Simulation summary

Calculations on In2AlP2As (P3m1) with SevenNet-0 (machine-learned potential) yield a Hill shear modulus of 26.52 GPa, a Young's modulus (Voigt–Reuss–Hill average) of 69.23 GPa, an elastic stiffness coefficient c11 of 98.54 GPa, an elastic stiffness coefficient c12 of 39.85 GPa, an elastic stiffness coefficient c13 of 36.77 GPa and an elastic stiffness coefficient c33 of 109.0 GPa.
Calculations on Mn3ZnSSe3 (Pm) with PET-OMat-S (machine-learned potential) yield a Hill shear modulus of 16.23 GPa and a Young's modulus (Voigt–Reuss–Hill average) of 44.11 GPa.
Calculations on PtAgCuIn (Pmmm) with PET-OMat-S (machine-learned potential) yield a Hill shear modulus of 34.55 GPa, a Young's modulus (Voigt–Reuss–Hill average) of 94.85 GPa, a Poisson's ratio (Hill) of 0.372, a longitudinal wave speed c_L in a polycrystal of 3.750 km s⁻¹, a polycrystalline shear wave velocity of 1.691 km s⁻¹ and a Debye temperature derived from elastic moduli of 222.8 K.
Calculations on SnO (Pmn21) with rev-vdW-DF2 yield a Hill shear modulus of 13.22 GPa, a Young's modulus (Voigt–Reuss–Hill average) of 32.33 GPa, an energy relative to the P4/nmm phase of 79.28 meV atom⁻¹ and a Poisson's ratio (Hill) of 0.223.
Calculations on SnSi5C6 (R3) with MACE-MPA-0 (machine-learned potential) yield a Hill shear modulus of 133.5 GPa, a Young's modulus (Voigt–Reuss–Hill average) of 324.9 GPa, an elastic stiffness coefficient c11 of 394.3 GPa, an elastic stiffness coefficient c12 of 111.2 GPa, an elastic stiffness coefficient c13 of 68.50 GPa and an elastic stiffness coefficient c33 of 434.5 GPa.
With PET-OMAD-S (machine-learned potential), we obtain for Ge3C (P3m1) a Hill shear modulus of 30.49 GPa, a Young's modulus (Voigt–Reuss–Hill average) of 82.67 GPa, an elastic stiffness coefficient c11 of 143.4 GPa, an elastic stiffness coefficient c12 of 49.73 GPa, an elastic stiffness coefficient c13 of 74.28 GPa and an elastic stiffness coefficient c33 of 194.1 GPa.
Calculations on cristobalite-type BAsO4 (I-4) with MACE-MPA-0 (machine-learned potential) yield a Hill shear modulus of 41.08 GPa, a Young's modulus (Voigt–Reuss–Hill average) of 95.22 GPa, an elastic stiffness coefficient c11 of 104.3 GPa, an elastic stiffness coefficient c12 of -15.12 GPa, an elastic stiffness coefficient c13 of 38.35 GPa and an elastic stiffness coefficient c33 of 108.8 GPa.
With PET-OMat-S (machine-learned potential), we obtain for MgHgSeTe (Pmm2) a Hill shear modulus of 13.68 GPa, a Young's modulus (Voigt–Reuss–Hill average) of 36.64 GPa, a Poisson's ratio (Hill) of 0.339, a longitudinal wave speed c_L in a polycrystal of 3.173 km s⁻¹, a polycrystalline shear wave velocity of 1.566 km s⁻¹ and a Debye temperature derived from elastic moduli of 164.7 K.